DFT results

formula & space group & theory & remark & result \\
\hline
TaV$_{4}$Fe$_{5}$ & P4/mmm, tetragonal & r2SCAN meta-GGA & - & permittivity at 633 nm (ε1) 1.1; permittivity at 633 nm (ε2) 18 \\
PdPt$_{4}$Se$_{8}$ & R$\bar{3}$m, rhombohedral & r2SCAN meta-GGA & - & reflectance (450 nm) 48 %; reflectance (550 nm) 46 %; reflectance (633 nm) 46 %; reflectance (650 nm) 45 % \\
Li2PoO3 & Cmme & r²SCAN+rVV10 & - & hole mass (along a) 0.88 m_e; hole mass (along c) 4.1 m_e; hole mass (along b) 8.1 m_e \\
SmYO$_{2}$Br$_{2}$ & P4mm, tetragonal & r²SCAN+rVV10 & 4f levels left out & calculated band gap 4.83 eV \\